Computed values

At the r²SCAN level, a Si dangling bond (three O back bonds) near the interface of SiO₂ with the polar faces of 4H-SiC (4.6 Å into the amorphous SiO2 from interface 1, the Si face, (0001), of 4H-SiC against SiO2, total charge 0, reaction: Si• + HCl → Si-Cl + H) (remark: one path at one site in one model; not checked against measurements) shows an activation energy of the forward reaction of 0.40 eV, an E_a,rev of 0.58 eV and a ΔE = E_final − E_initial of -0.18 eV.